{"formula": "Ni5Ga6", "sg": "Immm", "case": "(001) surface, 5.9 Å film", "xc": "r2SCAN meta-GGA", "density of states N(E) averaged over approximately E_F ± 0.2 eV [states/eV per atom]": 0.548}
{"formula": "VFeIrRh", "sg": "#119", "case": "neutral point defect v_{Ir}, 32-atom cell", "xc": "r2SCAN meta-GGA", "remark": "doubtful", "density of states N(E) averaged over approximately E_F ± 0.4 eV [states/eV per atom]": 0.785, "total magnetization of the cell [μB]": 0.000, "maximum local spin moment [μB]": 3.204}
{"formula": "La2NiAl4Ge2", "sg": "I4/mmm", "case": "(101) surface, 4.1 Å film", "xc": "GGA-PBEsol", "density of states N(E) averaged over approximately E_F ± 0.2 eV [states/eV per atom]": 0.918}
{"formula": "WSSe", "sg": "#62", "case": "sheet, 2 layers", "xc": "DFT-LDA", "E_vac − E_VBM [eV]": 5.35}
{"formula": "Sc₈Sn₃GeSe₄", "sg": "#166", "xc": "PET-OMAD-S (machine-learned potential)", "shear modulus (VRH average) [GPa]": 31.38, "Young's modulus (Voigt–Reuss–Hill average) [GPa]": 82.25, "stiffness matrix element C11 [GPa]": 100.5, "stiffness matrix element C12 [GPa]": 41.27, "stiffness matrix element C13 [GPa]": 67.70, "stiffness matrix element C33 [GPa]": 111.6}
{"formula": "MgAgSn (110) surface", "sg": "#216", "case": "9.1 Å film", "xc": "r2SCAN meta-GGA", "density of states N(E) averaged over approximately E_F ± 0.2 eV [states/eV per atom]": 0.559}
{"formula": "NaO₂Cl (100) surface", "sg": "#15", "case": "5.8 Å film", "xc": "TASK", "E_vac − E_CBM [eV]": 0.91}
{"formula": "AgCuHgSiSe₄", "sg": "#82", "case": "point defect In_{Hg}, 1 in 4", "xc": "GGA-PBEsol", "calculated HOMO-LUMO gap [eV]": 0.000}
{"formula": "LaPd₄Zn₈", "sg": "#12", "case": "point defect Cd_{Zn} (14-fold site), 1 in 16", "xc": "r2SCAN+rVV10", "substitution energy E_sub [eV]": 0.11}
{"formula": "InRhF₆", "sg": "#148", "case": "point defect Mn_{Rh}, 1 in 4", "xc": "WC", "remark": "doubtful", "total magnetization of the cell [μB]": 4}
{"formula": "LaY4Ag", "sg": "P4/mmm", "case": "Pd substituting for Ag, 1 in 4", "xc": "PET-OMat-S (machine-learned potential)", "substitution energy E_sub [eV]": -0.93}
{"formula": "NiCoRuSi2", "sg": "Pmma", "xc": "r2SCAN meta-GGA", "average distance d_avg from Ru to the 10 nearest atoms [angstrom]": 2.482}
{"formula": "IrNi2Sb6", "sg": "P-31m", "case": "(11-20) surface, 13.3 Å film", "xc": "MACE-MPA-0 (machine-learned potential)", "E_surf [J/m²]": 0.81}
{"formula": "In₂TeS₄ (100) surface", "sg": "#87", "case": "7.3 Å film", "xc": "WC", "E_vac − E_CBM [eV]": 3.99}
{"formula": "PbMn₂Cl₆ (112̄0) surface", "sg": "#162", "case": "9.7 Å film", "xc": "PBEsol+DMFT", "maximum dynamically screened moment of a d shell in the paramagnetic state [μB]": 4.867, "maximum equal-time d-shell moment [μB]": 4.880}
{"formula": "HfTi₂VO₈", "sg": "#8", "case": "neutral point defect v_{O} (site 3 of 8), 36-atom cell", "xc": "GGA-PBEsol", "total magnetization of the cell [μB]": 5, "maximum local spin moment [μB]": 1.151}
{"formula": "MgHgZnTe3", "sg": "Cm", "case": "(010) surface, 4.5 Å film", "xc": "HSEsol", "calculated minimum direct energy gap [eV]": 2.799}
{"formula": "ordered Sn₀.₂Si₀.₈", "sg": "#119", "case": "point defect Ge_{Si} (site 5 of 5), 1 in 40", "xc": "GGA-PBEsol", "calculated HOMO-LUMO gap [eV]": 0.000}
{"formula": "Sc₅Pt₄Ga (110) surface", "sg": "#123", "case": "9.3 Å film", "xc": "SG4", "calculated band gap [eV]": 0.00}
{"formula": "CaMgTi₂O₆", "sg": "#31", "xc": "HSE06 hybrid DFT", "V/N [Å3/atom]": 10.5}
{"formula": "Ba2MgAg3Zn4", "sg": "P-4m2", "xc": "r2SCAN+SOC", "density of states N(E) averaged over approximately E_F ± 0.4 eV [states/eV per atom]": 0.552}
{"formula": "Sm₂O₂S", "sg": "#164", "xc": "TM", "calculated band gap [eV]": 0.00}
{"formula": "CaCu₈As₄", "sg": "#87", "case": "neutral point defect Cuᵢ, 26-atom cell, from the pure elements", "xc": "GGA-PBEsol", "remark": "doubtful: it relaxed to a cell whose proportions differ from the given one's by over 8%", "energy of formation [eV]": 0.85}
{"formula": "MnFe₈Pt₃", "sg": "#65", "case": "neutral point defect Fe_{Pt} (next to 10 Fe and 2 Mn), 24-atom cell", "xc": "GGA-PBEsol", "remark": "not the ground state", "mean outward NN displacement Δr around the defect [angstrom]": -0.042, "largest displacement of a host atom [angstrom]": 0.073}